tetragonal ordered Zn0.5Cd0.5SiAs2 [I-4, tetragonal]
functional: hybrid DFT (HSE06)
energy relative to the composition-weighted average of ZnSiAs2 and CdSiAs2 in their I-42d forms: 9.952 meV atom⁻¹